Computed values

Q: What does r²SCAN+rVV10 give for SrCuAlTe3 [P21/m]?
A: The electrons per atom (filled shells, Cu 3d) is 9.8, the band centre from the valence band top (filled shells, Cu 3d) is -2.71 eV, the electrons per atom (filled shells, Al 3p) is 1.9, the electrons per atom (filled shells, Te 5s) is 1.7, the band centre from the valence band top (filled shells, Te 5s) is -11.60 eV and the electrons per atom (filled shells, Te 5p) is 4.8.

Task: estimate the r2SCAN result for trigonal Fr3KTe2O8 [No. 164].
Answer: energy above hull 2 meV/atom, density 5.54 g/cm³ and formation energy with spin-orbit coupling -1.493 eV/atom

Q: What does r2SCAN give for tetragonal Hf4ZnGa10Al [No. 99]?
A: The unscreened plasma energy of free electrons is 4.63 eV, the least unscreened plasma energy over polarisations is 3.23 eV, the lowest plasmon is 15.28 eV, the sunlight absorbed by an opaque piece is 40 %, the daylight through a 10 nm film is 12 % and the width of hyperbolic range is 0.00 eV.

Task: estimate the r2SCAN result for Y3ScAl8 [R3m].
Answer: colour CIELAB (L*) 84, colour CIELAB (a*) -2, colour CIELAB (b*) 7 and colour CIELAB (C*) 7

Task: estimate the r2SCAN result for trigonal K2Ga2O(BO3)2 [No. 150].
Answer: mean electron mass 0.52 electron masses

Q: What does r2SCAN give for hexagonal HfTiP2 [No. 187]?
A: The mean Bader charge (Hf) is 1.76 e, the mean Bader charge (Ti) is 1.52 e and the mean Bader charge (P) is -1.64 e.

Task: estimate the r2SCAN result for beta-cupric pyrophosphate.
Answer: hole mass (at 4° from a) 2.7 m_e, hole mass (at 4° from the normal to the ab plane) 19 m_e and hole mass (along b) 25 m_e

Q: What does r2SCAN give for orthorhombic ScCo6Ga6 [No. 71]?
A: The electrons per atom (filled shells, Ga 4p) is 2.4 and the band centre from the Fermi level (filled shells, Ga 4p) is -3.92 eV.